Calculated properties

| formula | system | method | remark | result |
|---|---|---|---|---|
| an isolated pair of neutral C and Cu atoms | lowest electronic state found, head-on collision, by centre-of-mass energy | scalar-relativistic ωB97M-V | not checked against measurements | distance of closest approach at 1 eV 1.347 angstrom; distance of closest approach at 3 eV 1.270 angstrom; distance of closest approach at 10 eV 1.117 angstrom; distance of closest approach at 30 eV 0.924 angstrom; distance of closest approach at 100 eV 0.704 angstrom; distance of closest approach at 300 eV 0.528 angstrom |
| an isolated pair of neutral Sc and Hf atoms | lowest electronic state found, head-on collision, by centre-of-mass energy | scalar-relativistic MP2 | not checked against measurements; lacks spin-orbit coupling, which matters here; less sure, as one determinant describes the pair poorly | distance of closest approach at 1 eV 1.858 angstrom |
| an isolated pair of neutral Ne and Re atoms | lowest electronic state found, head-on collision, by centre-of-mass energy | scalar-relativistic LDA | not checked against measurements; lacks spin-orbit coupling, which matters here | distance of closest approach at 1 eV 2.075 angstrom; distance of closest approach at 3 eV 1.779 angstrom; distance of closest approach at 10 eV 1.464 angstrom; distance of closest approach at 30 eV 1.214 angstrom; distance of closest approach at 100 eV 0.943 angstrom |
| isolated neutral F–F atom pair | lowest-lying state found, central collision (b = 0), energy in the centre-of-mass frame | scalar-relativistic CCSD(T) | not checked against measurements; less sure, as one determinant describes the pair poorly | distance of closest approach at 300 eV 0.448 angstrom |